[ωB97M-V/C-PCM//B3LYP-D4] Si–O bond cleavage in Si(OH)2F-OSiH3 (a cluster model of SiO2) by OH⁻ in aqueous solution, 1 further explicit water, etchant at 1 mol/L, associative path (remark: this method missed its lab check; with so few waters the separated reactants lie too high, so the etchant seems too reactive): Gibbs energy change ΔG for forming the prereaction complex from the separated reactants at 25 °C = -57.1 kJ/mol, Gibbs free energy of the first transition state (Si-O bond formation and H transfer) relative to the separated reactants at 25 °C = -13.5 kJ/mol, ΔGIM relative to the sum of the isolated reactants (adduct intermediate, T = 25 °C) = -70.1 kJ/mol, G(TS2) − G(separated reactants) for the Si–O bond-breaking step at 25 °C = -37.2 kJ/mol, Gibbs energy ΔG of the post-reactive complex relative to the reactants at infinite separation (25 °C) = -56.8 kJ/mol
[r2SCAN-D4/SMD//B3LYP-D4] wet-etch step in which HF in water breaks the Si-O bond of the SiO2 cluster model Si(OSiH3)2(OCH3)-OSiH3, associative attack at 1 molar etchant, with 3 more water molecules included explicitly (remark: this method missed its lab check): Gibbs energy change ΔG for forming the prereaction complex from the separated reactants at 25 °C = 26.8 kJ/mol, Gibbs free energy of the first transition state (Si-F bond formation and H transfer) relative to the separated reactants at 25 °C = 58.8 kJ/mol, free-energy difference at 25 °C (first intermediate, an adduct, minus separated reactants) = 43.3 kJ/mol, relative free energy at 25 °C of the adduct formed as the second intermediate, with the sum of the isolated reactants set to zero = 44.4 kJ/mol, Gibbs energy ΔG of the post-reactive complex relative to the reactants at infinite separation (25 °C) = 26.5 kJ/mol
[r2SCAN-D4/SMD//B3LYP-D4] the aqueous cleavage of the Si-O bond of Si(OSiH3)2(OH)-OSiH3 (a cluster model of SiO2) by HF with H3PO4, 3 further explicit waters, etchant at 1 mol/L, its parts already together, associative path (remark: this method missed its lab check): Gibbs energy change ΔG for forming the prereaction complex from the separated reactants at 25 °C = 22.7 kJ/mol, first transition-state free energy referenced to the reactants at infinite separation (silicon–fluorine bond formation, 25 °C) = 53.9 kJ/mol, free-energy difference at 25 °C (first intermediate, an adduct, minus separated reactants) = 38.4 kJ/mol, relative free energy at 25 °C of the adduct formed as the second intermediate, with the sum of the isolated reactants set to zero = 35.2 kJ/mol, free energy at 25 °C of the third activated complex (cleavage of the Si-O bond) with the separated reactants taken as zero = 39.7 kJ/mol, Gibbs energy ΔG of the post-reactive complex relative to the reactants at infinite separation (25 °C) = 15.3 kJ/mol
[ωB97M-V/C-PCM//B3LYP-D4] the aqueous cleavage of the Ga-O bond of Ga(OH)2(H2O)-OIn(OH)2(H2O) (a cluster model of an oxide of In, Ga, Zn or Sn, such as IGZO or ITO) by H3PO4, 3 further explicit waters, etchant at 1 mol/L, a path on which the metal first binds the new group (remark: this method missed its lab check; includes the metal's uptake of water; the metal may hold too few waters; forms with a further bridge, which can be much lower, were left out): Gibbs energy change ΔG for forming the prereaction complex from the separated reactants at 25 °C = -63.7 kJ/mol, Gibbs free energy of the first transition state (Ga-O bond formation and H transfer) relative to the separated reactants at 25 °C = -49.0 kJ/mol, free energy at 25 °C of the intermediate with the bond unbroken and a new non-aqua ligand on the metal centre, relative to the isolated reactants = -79.2 kJ/mol, G(TS2) − G(separated reactants) for the Ga–O bond-breaking step at 25 °C = -43.2 kJ/mol, Gibbs energy ΔG of the post-reactive complex relative to the reactants at infinite separation (25 °C) = -58.8 kJ/mol
[ωB97M-V/SMD//B3LYP-D4] the aqueous oxidation of the Si-Si bond of SiH2(OH)-Si(OH)3 (a cluster model of silicon) by peracetic acid, 3 further explicit waters, etchant at 1 mol/L, multistep oxidation (remark: this method missed its lab check): Gibbs energy change ΔG for forming the prereaction complex from the separated reactants at 25 °C = 9.8 kJ/mol, first transition-state free energy referenced to the reactants at infinite separation (silicon–oxygen bond formation, 25 °C) = 75.1 kJ/mol, relative Gibbs energy of the intermediate (bond unbroken, 25 °C, separated reactants = 0) = 63.9 kJ/mol, relative free energy ΔG of transition state 2 (Si–O formation with rupture of Si–Si and O–O) at 25 °C with the separated reactants taken as zero = 66.9 kJ/mol, Gibbs energy ΔG of the post-reactive complex relative to the reactants at infinite separation (25 °C) = -580.1 kJ/mol
[PBE0-D3(BJ)/SMD//B3LYP-D4] N(CH3)4⁺-assisted Si–O cleavage by aqueous OH⁻ in the SiF3-OSi(OH)3 model of SiO2, microsolvated by 3 additional H2O, c(preassociated etchant) = 1 mol/L, associative path (remark: this method missed its lab check): Gibbs energy change ΔG for forming the prereaction complex from the separated reactants at 25 °C = -37.0 kJ/mol, Gibbs free energy of the first transition state (Si-O bond formation and H transfer) relative to the separated reactants at 25 °C = -27.1 kJ/mol, free-energy difference at 25 °C (first intermediate, an adduct, minus separated reactants) = -89.2 kJ/mol, Gibbs energy of the Si–O bond-forming transition state (TS2) at 25 °C measured from the reactants at infinite separation = -47.8 kJ/mol, relative free energy at 25 °C of the adduct formed as the second intermediate, with the sum of the isolated reactants set to zero = -53.4 kJ/mol, Gibbs free energy of TS3 (3 H transfers) relative to the separated reactants at 25 °C = -21.7 kJ/mol
[DLPNO-CCSD(T)/CBS//B3LYP-D4 plus ωB97M-V/SMD solvation] Si–N bond cleavage in Si(OH)3-NHBH2 (a cluster model of SiBN) by OH⁻ in aqueous solution, associative attack at 1 molar etchant, with 3 more water molecules included explicitly (remark: this method missed its lab check): Gibbs energy change ΔG for forming the prereaction complex from the separated reactants at 25 °C = -13.7 kJ/mol, first transition-state free energy referenced to the reactants at infinite separation (silicon–oxygen bond formation, 25 °C) = 45.6 kJ/mol, ΔGIM relative to the sum of the isolated reactants (adduct intermediate, T = 25 °C) = 11.9 kJ/mol, relative Gibbs energy of TS2 (Si-N cleavage and H transfer, 25 °C, separated reactants = 0) = 55.0 kJ/mol, Gibbs energy ΔG of the post-reactive complex relative to the reactants at infinite separation (25 °C) = -56.4 kJ/mol
[ωB97M-V/C-PCM//B3LYP-D4] Si-Ge bond oxidation by H2O2 + NH3 in water (SiGe, cluster model SiH2(GeH3)-GeH3), stepwise oxidation mechanism, with 3 additional explicit waters, etchant as a preformed complex at 1 M (remark: this method missed its lab check): Gibbs energy change ΔG for forming the prereaction complex from the separated reactants at 25 °C = 42.0 kJ/mol, first transition-state free energy referenced to the reactants at infinite separation (silicon–oxygen bond formation, 25 °C) = 65.4 kJ/mol, ΔGIM relative to the sum of the isolated reactants (adduct intermediate, T = 25 °C) = 51.2 kJ/mol, Gibbs energy of the second transition state relative to the separated reactants (Ge-O forms, Si-Ge breaks, O-O breaks and 2 H transfers, 25 °C) = 97.9 kJ/mol, Gibbs energy ΔG of the post-reactive complex relative to the reactants at infinite separation (25 °C) = -379.3 kJ/mol
[r2SCAN-D4/SMD//B3LYP-D4] wet-etch step in which HF in water breaks the Si-H bond of Si(OH)F2-H, associative attack at 1 molar etchant, with 3 more water molecules included explicitly (remark: this method missed its lab check): Gibbs energy change ΔG for forming the prereaction complex from the separated reactants at 25 °C = 15.7 kJ/mol, Gibbs free energy of the first transition state (Si-F bond formation and H transfer) relative to the separated reactants at 25 °C = 24.8 kJ/mol, ΔGIM relative to the sum of the isolated reactants (adduct intermediate, T = 25 °C) = 7.8 kJ/mol, G(TS2) − G(separated reactants) for Si–H cleavage with 2 H transfers at 25 °C = 42.4 kJ/mol, Gibbs energy ΔG of the post-reactive complex relative to the reactants at infinite separation (25 °C) = -77.3 kJ/mol
[PBE0-D3(BJ)/SMD//B3LYP-D4] Si–O bond cleavage in SiF3-OSi(OH)3 (a cluster model of SiO2) by NH2O⁻ in aqueous solution, associative attack at 1 molar etchant, with 3 more water molecules included explicitly (remark: this method missed its lab check): Gibbs energy change ΔG for forming the prereaction complex from the separated reactants at 25 °C = -41.3 kJ/mol, Gibbs free energy of the first transition state (Si-O bond formation and H transfer) relative to the separated reactants at 25 °C = -28.0 kJ/mol, free-energy difference at 25 °C (first intermediate, an adduct, minus separated reactants) = -76.4 kJ/mol, relative free energy at 25 °C of the adduct formed as the second intermediate, with the sum of the isolated reactants set to zero = -53.9 kJ/mol, Gibbs energy of the third reaction intermediate (adduct) minus the summed Gibbs energies of the individual reactants at 25 °C = -83.4 kJ/mol, free energy of the fourth transition state (Si–O bond breaking with hydrogen transfer) with respect to the isolated reactants at 25 °C = -33.2 kJ/mol
[r2SCAN-D4/SMD//B3LYP-D4] N(CH3)4⁺-assisted Si–O cleavage by aqueous OH⁻ in the Si(OSiH3)F2-OSiH3 model of SiO2, microsolvated by 3 additional H2O, c(preassociated etchant) = 1 mol/L, associative path (remark: this method missed its lab check): Gibbs energy change ΔG for forming the prereaction complex from the separated reactants at 25 °C = 23.3 kJ/mol, Gibbs free energy of the first transition state (Si-O bond formation and H transfer) relative to the separated reactants at 25 °C = 34.1 kJ/mol, ΔGIM relative to the sum of the isolated reactants (adduct intermediate, T = 25 °C) = -55.2 kJ/mol, G(TS2) − G(separated reactants) for the Si–O bond-breaking step at 25 °C = 1.0 kJ/mol, Gibbs energy ΔG of the post-reactive complex relative to the reactants at infinite separation (25 °C) = -48.8 kJ/mol
[ωB97M-V/SMD//B3LYP-D4] aqueous cleavage of the Ga-O bond of [Ga(OH)3-OSi(OH)3]⁻ (a cluster model of a silicate of Ga) by acid hydrolysis with H3O⁺, explicit solvation by 3 extra waters, 1 molar etchant, hydrolytic mechanism (remark: this method missed its lab check; includes the metal's uptake of water; the metal may hold too few waters; forms with a further bridge, which can be much lower, were left out): Gibbs energy change ΔG for forming the prereaction complex from the separated reactants at 25 °C = -24.9 kJ/mol, Gibbs energy of the activated complex for gallium–oxygen bond rupture minus that of the isolated reactants at 25 °C = 7.8 kJ/mol, Gibbs energy ΔG of the post-reactive complex relative to the reactants at infinite separation (25 °C) = -6.8 kJ/mol